Simulation summary

thermal ALD of Rh on Rh(211) using Rh(CH2CHCH2)(CO)2 and H2, doses: 10 Pa for 2 s then 100 Pa for 10 s, with 5 s purges by a mean-field microkinetic model on RPBE//rev-vdW-DF2 (worse than guessing on published processes) (remark: this model missed its lab check; every site acts as a step edge in the model; the precursor already loosens a ligand as it lands; the model has no sink for the precursor's carbon, so any that stays limits growth; self-limited growth) -> net growth per cycle (GPC) of Rh at 200 °C 13 atoms/nm², net growth per cycle (GPC) of Rh at 300 °C 14 atoms/nm², net growth per cycle (GPC) of Rh at 400 °C 6.1 atoms/nm²